Calculated properties

1. alpha-cristobalite SiO2(101) with 4.9 surface Si-H sites/nm², reaction Si-H* + SiMe3(NMe2) → Si-SiMe3* + HNMe2 (SiMe3(NMe2) = (dimethylamino)trimethylsilane), 1.63 nm² cell, gas at 10 Pa: transition-state theory on r2SCAN+rVV10 (remark: this method missed its lab check on sticking probabilities; with estimated vibrations) log10 of the prefactor of the reaction from the adsorbed state in s⁻¹ (250 °C) 10.1, log10 of the rate constant of the reaction from the adsorbed state in s⁻¹ (250 °C) -9.2
2. OH-terminated amorphous Al2O3 (7.2 OH nm⁻²), reaction O-H* + Ru(C6H6)(chd) → O-Ru(chd)(C6H6·H)* (Ru(C6H6)(chd) = (benzene)(1,3-cyclohexadiene)ruthenium), 1.11 nm² cell, gas at 10 Pa: transition-state theory on r2SCAN+rVV10 (remark: this method missed its lab check on sticking probabilities; a lower path may exist; includes a surface proton's move; one patch of a glass that a learned potential made; the slab has a lower form; with estimated vibrations) log10 of the prefactor of the reaction from the adsorbed state in s⁻¹ (250 °C) 11.2, log10 of the rate constant of the reaction from the adsorbed state in s⁻¹ (250 °C) -7.3